Calculated properties

- rutile magnesium fluoride [#136], beryllium incorporated on the magnesium sublattice (BeMg): DFT (r2SCAN) unpaired electrons (charge +1) 1, unpaired electrons (charge 0) 0.0
- Si-O bond-breaking step in the aqueous etch of Si(CH3)(OH)2-OSi(OH)3 (low-k organosilicate glass cluster model) by two HF, 3 extra explicit H2O, [preassociated etchant] = 1 M, associative mechanism: ωB97M-V/C-PCM//B3LYP-D4 (remark: this method missed its lab check; in ωB97M-V/SMD it lies below a neighboring minimum, so is no barrier from that side) Gibbs energy of the second transition state relative to the separated reactants (Si-O breaks and 2 H transfers, 25 °C) 55.0 kJ/mol
- amorphous In-Zn oxide (In:Zn = 1:3), Zn atom (bonded to 4 O at 1.92 to 2.02 Å) (the higher in coupling of 2 such), defect-free, quenched sample 6: DFT (r2SCAN) (remark: such values missed their lab check; a learned potential made the glass; the sign means little, as η is near 1) quadrupole coupling C_Q of ⁶⁷Zn 12.1 MHz, field-gradient asymmetry η 0.93
- the reaction MoO2I2(g) + 4 CH3OH(g) → Mo(s) + 4 HCHO(g) + 2 H2(g) + I2(g) + 2 H2O(g): CCSD(T) with measured sublimation enthalpies reaction enthalpy at 298 K 3.53 eV
- aluminum nitride, gold incorporated on the aluminum sublattice (AuAl), charge +1, spin 3/2, about C3v symmetry, nucleus: Al with 4 N at 1.87 to 1.89 Å, 3.17 Å from the atom with the most spin, mean of 6 alike: DD-PBE0 on HSE06 geometries (remark: the isotropic part lacks core polarization) isotropic ²⁷Al hyperfine coupling a -3.60 MHz, axial ²⁷Al hyperfine coupling b (A∥ = a + 2b) 0.45 MHz
- isolated slab with 6 metal-atom layers built from bulk P21/c ZrO2 in the (-111) orientation, 2 H2O per side, doping 1 Sr_Zr and 1 V_O per 44 Å² cell, dopants in the top cation layer: LDA on r2SCAN+rVV10 geometries (remark: not checked against measurements; includes a lasting rearrangement of the host; sensitive to the arrangement of H) change on doping in the vacuum-level step (face near the dopants minus far face) -0.83 eV
- zinc-blende GaAs [F-43m], C on As's site next to a vacancy of As, net spin 0 μB at charge 0 and 1 μB at charge -1, in a metastable form at charge 0: HISS (remark: one charge is never the lowest (negative U); such barriers missed their lab check, and real ones can be far lower) classical capture barrier from the configuration-coordinate curves (electron capture at charge 0) 0.01 eV, Marcus capture barrier (electron capture at charge 0) 0.00 eV, Marcus capture barrier (hole capture at charge -1) 0.47 eV
- W thermal ALD on W(110) with W(C6H6)2 as the precursor and NH3 as the co-reactant, doses: 10 Pa for 2 s then 100 Pa for 10 s, with 5 s purges: a mean-field microkinetic model on RPBE//rev-vdW-DF2 (worse than guessing on published processes) (remark: this model missed its lab check; the model has no sink for the precursor's carbon, so any that stays limits growth; saturation is unsure, as dense layers rebuild the surface; no growth of W; that may be false, as this functional puts deposition too far uphill) net W growth per cycle (100 °C) 0.00 atoms/nm², net W growth per cycle (200 °C) 0.00 atoms/nm², net W growth per cycle (300 °C) 0.00 atoms/nm², net W growth per cycle (400 °C) 0.0057 atoms/nm²